At the HSE06 level, Ca3PbS4 in R-3m shows an energy of formation of -1.87 eV/atom.
At the r2SCAN+D4 level, Mo2WO9 in #38 shows an energy of formation of -2.11 eV/atom.
At the r2SCAN level, MgAlB in F-43m shows an energy of formation of 0.03 eV/atom.
According to r2SCAN, NbBeSi in P63/mmc has an energy of formation of -0.44 eV/atom.
According to rev-vdW-DF2, ScHgCsI6 in #10 has an energy of formation of -0.89 eV/atom.
At the r2SCAN+rVV10 level, BaI4 in #63 shows an energy of formation of -1.23 eV/atom.
According to r2SCAN, defect chalcopyrite Ga2ZnS4 has an energy of formation of -0.89 eV/atom.
According to r2SCAN, RhCa2H6 in #99 has an energy of formation of -0.58 eV/atom.
According to r2SCAN, Sn4RhLi in #140 has an energy of formation of -0.32 eV/atom.
At the r2SCAN+rVV10 level, PN2H in P212121 shows an energy of formation of -0.52 eV/atom.
According to optB86b-vdW, TlGe3TeI5 in #156 has an energy of formation of -0.30 eV/atom.
At the r2SCAN+rVV10 level, Rb2SnI6 in Fm-3m shows an energy of formation of -1.00 eV/atom.